Simulation summary

We ran r2SCAN+rVV10 with HSE06 band edges on a cubic BN(110)/orthorhombic GeSe(001) junction and found that its valence offset (film less substrate) is -2.29 eV and its conduction offset (film less substrate) is 2.17 eV. When a tetragonal CdZnTe2(001) [zincblende (100)]/trigonal Te(10-10) junction is calculated with r2SCAN+rVV10 with HSE06 band edges, the valence offset (film less substrate) is 0.02 eV and the conduction offset (film less substrate) is 1.14 eV. We ran r2SCAN+rVV10 with HSE06 band edges on I-42d CuInTe2(001) on Pna21 ZnCl2(010) and found that its valence offset (film less substrate) is 2.64 eV and its conduction offset (film less substrate) is -2.10 eV. We ran r2SCAN+rVV10 with HSE06 band edges on a monoclinic GdNbO4(110)/trigonal Nd2O2Se(01-11) junction (remark: 4f levels left out) and found that its valence offset (film less substrate) is -2.18 eV and its conduction offset (film less substrate) is 0.02 eV. We ran r2SCAN+rVV10 with HSE06 band edges on a rutile CoF2(100)/half-Heusler YPtSb(110) junction and found that its valence offset (film less substrate) is -3.27 eV and its conduction offset (film less substrate) is 1.06 eV. When a cubic ZnS(110)/tetragonal Ga2AsP(112) [zincblende (110)] junction, fit 2 is calculated with r2SCAN+rVV10 with HSE06 band edges (remark: not checked against measurements), the valence offset (film less substrate) is -1.40 eV and the conduction offset (film less substrate) is 0.25 eV. We ran r2SCAN+rVV10 with dielectric-dependent hybrid r2SCAN band edges on a tetragonal MgSiAs2(110)/chalcopyrite MgGeP2(110) junction (remark: not checked against measurements) and found that its valence offset (film less substrate) is 0.35 eV and its conduction offset (film less substrate) is 0.06 eV. We ran r2SCAN+rVV10 with HSE06 band edges on F-43m AlP(110) on Ia-3 Dy2O3(110) (remark: 4f levels left out) and found that its valence offset (film less substrate) is 2.96 eV and its conduction offset (film less substrate) is -0.27 eV. When a zircon-type TbPO4(100)/InSe(0001) [P6_3/mmc] junction is calculated with r2SCAN+rVV10 with HSE06 band edges (remark: 4f levels left out), the valence offset (film less substrate) is -3.10 eV and the conduction offset (film less substrate) is 3.69 eV. When a tetragonal CdZnTe2(001) [zincblende (100)]/monoclinic As2Te3(201) junction is calculated with r2SCAN+rVV10 with HSE06 band edges, the valence offset (film less substrate) is 0.28 eV and the conduction offset (film less substrate) is 1.14 eV. When a cubic CeO2(110)/monoclinic Cu2SiSe3(010) junction is calculated with r2SCAN+rVV10 with HSE06 band edges, the valence offset (film less substrate) is -2.22 eV and the conduction offset (film less substrate) is -0.15 eV. We ran r2SCAN+rVV10 with HSE06 band edges on a cubic CoAl2O4(100)/cubic SrTiO3(100) junction and found that its valence offset (film less substrate) is 0.39 eV and its conduction offset (film less substrate) is 2.14 eV. When Cmcm SnSe(010) on Ia-3 AgSbF6(100) is calculated with r2SCAN+rVV10 with HSE06 band edges, the valence offset (film less substrate) is 2.68 eV and the conduction offset (film less substrate) is -0.17 eV. When a trigonal MgI2(0001)/perovskite YCrO3(110) junction is calculated with r2SCAN+rVV10 with HSE06 band edges, the valence offset (film less substrate) is -1.43 eV and the conduction offset (film less substrate) is -1.72 eV. We ran r2SCAN+rVV10 with HSE06 band edges on a trigonal Ge2Sb2Te5(0001)/cubic SrO(100) junction and found that its valence offset (film less substrate) is 0.76 eV and its conduction offset (film less substrate) is -3.69 eV. We ran r2SCAN+rVV10 with HSE06 band edges on a cubic GaAs(110)/tetragonal AlInP2(100) [zincblende (110)] junction, fit 3 (remark: this method missed its lab check) and found that its valence offset (film less substrate) is 0.68 eV and its conduction offset (film less substrate) is -0.20 eV. When the interface of GaAs with In0.5Al0.5P is measured, the valence band offset is 0.62 eV (GaAs's edge is the higher) and the conduction band offset is 0.31 eV (In0.5Al0.5P's edge is the higher). We ran r2SCAN+rVV10 with dielectric-dependent hybrid r2SCAN band edges on I-42d CdGeAs2(110) on F-43m CdS(110) (remark: not checked against measurements) and found that its valence offset (film less substrate) is 1.60 eV and its conduction offset (film less substrate) is -0.55 eV. We ran r2SCAN+rVV10 with HSE06 band edges on I-42d CuAlS2(103) on I-42d CuGaS2(103), fit 4 (remark: not checked against measurements) and found that its valence offset (film less substrate) is -0.30 eV and its conduction offset (film less substrate) is 0.65 eV. We ran r2SCAN+rVV10 with HSE06 band edges on an orthorhombic PdF4(110)/trigonal AgScSe2(10-10) junction and found that its valence offset (film less substrate) is -2.27 eV and its conduction offset (film less substrate) is -0.66 eV. We ran r2SCAN+rVV10 with HSE06 band edges on a grossite CaAl4O7(11-1)/tetragonal Bi2O2Se(103) junction and found that its valence offset (film less substrate) is -2.29 eV. We ran r2SCAN+rVV10 with HSE06 band edges on a tetragonal Ag2BaGeS4(110)/trigonal HfS2(0001) junction and found that its valence offset (film less substrate) is 1.23 eV and its conduction offset (film less substrate) is 1.01 eV. We ran r2SCAN+rVV10 with HSE06 band edges on a C-type Lu2O3(100)/monoclinic LuNbO4(010) junction and found that its valence offset (film less substrate) is 0.50 eV and its conduction offset (film less substrate) is 1.01 eV. When a SiC(110) [F-43m]/tetragonal TeO2(101) junction is calculated with r2SCAN+rVV10 with HSE06 band edges, the valence offset (film less substrate) is 0.93 eV and the conduction offset (film less substrate) is -0.98 eV. We ran r2SCAN+rVV10 with HSE06 band edges on P21/m In6S7(001) on P4mm BaTiO3(210) and found that its valence offset (film less substrate) is 1.58 eV and its conduction offset (film less substrate) is -1.00 eV. When I-42d CdSiAs2(101) on I-42d MgSiAs2(101), fit 2 is calculated with r2SCAN+rVV10 (remark: not checked against measurements), the valence offset (film less substrate) is 0.38 eV and the conduction offset (film less substrate) is 0.05 eV. We ran r2SCAN+rVV10 with HSE06 band edges on Fm-3m MgS(100) on Aea2 Si2CN4(100) and found that its valence offset (film less substrate) is 0.15 eV and its conduction offset (film less substrate) is -1.78 eV. When a cubic CeO2(110)/cubic AgCl(110) junction is calculated with r2SCAN+rVV10 with HSE06 band edges, the valence offset (film less substrate) is -1.70 eV and the conduction offset (film less substrate) is -0.59 eV. We ran r2SCAN+rVV10 with HSE06 band edges on Fddd Sc2Te3(001) on Immm CsS(011) and found that its valence offset (film less substrate) is 1.07 eV and its conduction offset (film less substrate) is -1.31 eV. We ran HSE06 hybrid DFT on a cubic AlAs(110)/tetragonal AlGaAs2(112) [zincblende (110)] junction, fit 4 (remark: this method missed its lab check) and found that its valence offset (film less substrate) is -0.25 eV and its conduction offset (film less substrate) is -0.04 eV. We ran r2SCAN+rVV10 with HSE06 band edges on P-3m1 HfS2(0001) on Ia-3 Dy2O3(110) (remark: 4f levels left out) and found that its valence offset (film less substrate) is -0.11 eV and its conduction offset (film less substrate) is -3.76 eV. When P63/mmc BN(0001) on P42/mnm MgF2(110) is calculated with r2SCAN+rVV10 with HSE06 band edges, the valence offset (film less substrate) is 4.71 eV and the conduction offset (film less substrate) is 0.60 eV. We ran r2SCAN+rVV10 with HSE06 band edges on an orthorhombic Cs2Se3(010)/cubic GaAs(100) junction and found that its valence offset (film less substrate) is -0.84 eV and its conduction offset (film less substrate) is -0.51 eV.